{"formula": "BSe", "sg": "R3m", "case": "sheet, 1 layer", "xc": "rev-vdW-DF2", "remark": "doubtful: it includes the strain energy of another functional's geometry", "formation energy [eV per atom]": -0.10}
{"formula": "RhPdAs", "sg": "No. 129", "xc": "PET-OMat-S (machine-learned potential)", "formation energy [eV per atom]": -0.43}
{"formula": "MgHgZn2Se2S2", "sg": "No. 8", "xc": "hybrid DFT (HSE06)", "formation energy [eV per atom]": -0.88}
{"formula": "SrAg4", "sg": "I4/mmm", "xc": "hybrid DFT (HSE06)", "remark": "doubtful: it includes the strain energy of another functional's geometry", "formation energy [eV per atom]": -0.11}
{"formula": "AuAsO4", "sg": "No. 15", "xc": "r2SCAN+D3(BJ)", "formation energy [eV per atom]": -0.83}
{"formula": "TaW3N4", "sg": "No. 5", "xc": "DFT (PBEsol)", "formation energy [eV per atom]": -0.58}
{"formula": "HfTa3Mn2Au18", "sg": "No. 107", "xc": "N12", "remark": "doubtful: it includes the strain energy of another functional's geometry", "formation energy [eV per atom]": 0.17}
{"formula": "Mn5Ir", "sg": "P-62m", "xc": "DFT (r2SCAN)", "remark": "doubtful: it includes the strain energy of another functional's geometry", "formation energy [eV per atom]": 0.33}
{"formula": "La3Pt3InGa2", "sg": "No. 38", "xc": "DFT (r2SCAN)", "formation energy [eV per atom]": -1.10}
{"formula": "AgAuS2", "sg": "No. 12", "xc": "r2SCAN+SOC", "remark": "doubtful: it includes the strain energy of another functional's geometry", "formation energy [eV per atom]": -0.15}
{"formula": "ZrTiTe3", "sg": "No. 11", "xc": "DFT (LDA)", "remark": "doubtful: it includes the strain energy of another functional's geometry", "formation energy [eV per atom]": -0.83}
{"formula": "CoPt3Cu3", "sg": "No. 160", "xc": "DFT (LDA)", "remark": "doubtful: it includes the strain energy of another functional's geometry", "formation energy [eV per atom]": 0.09}